DFT results

| Crystal | Case | Theory | Remark | Oxygen-17 quadrupolar coupling C_Q [MHz] | Quadrupolar asymmetry parameter ηQ |
|---|---|---|---|---|---|
| amorphous InGaZnO4 of low density (5.53 g/cm³) | O atom (bonded to 3 Ga at 1.88 to 1.90 Å), defect-free, quenched sample 6 | DFT (r2SCAN) | such values missed their lab check; a learned potential made the glass | 5.13 | 0.21 |